PBEsol run on monoclinic Ti2Sn2O7 in C2/m finished: frequency of the lowest Γ-point optical mode (negative values denote imaginary frequencies) = 54.67 1/cm
r2SCAN run on monoclinic AuCdAlS3 in Cm finished: frequency of the lowest Γ-point optical mode (negative values denote imaginary frequencies) = -49.13 1/cm
r2SCAN+D3(BJ) run on triclinic NaAlP2Se3S3 in P1 finished: frequency of the lowest Γ-point optical mode (negative values denote imaginary frequencies) = 71.86 1/cm
PET-MAD-S 1.6 (machine-learned potential) run on triclinic AlGaNP in P1, +1.5% uniaxial strain along [100] finished: frequency of the lowest Γ-point optical mode (negative values denote imaginary frequencies) = 116.4 1/cm
HSE06 run on Hf2CuSn in P4/mmm finished: frequency of the lowest Γ-point optical mode (negative values denote imaginary frequencies) = 95.27 1/cm
PET-OMat-S (machine-learned potential) run on orthorhombic RuGa2 in Fddd, at 3 GPa finished: frequency of the lowest Γ-point optical mode (negative values denote imaginary frequencies) = 76.08 1/cm
PET-OMat-S (machine-learned potential) run on rhombohedral In3B2P4Sb in R3m finished: frequency of the lowest Γ-point optical mode (negative values denote imaginary frequencies) = 15.83 1/cm
PET-MAD-S 1.6 (machine-learned potential) run on monoclinic Fr2Ga2P2O in C2/m, on the lattice of Fr2Ga2As2O finished: frequency of the lowest Γ-point optical mode (negative values denote imaginary frequencies) = 35.99 1/cm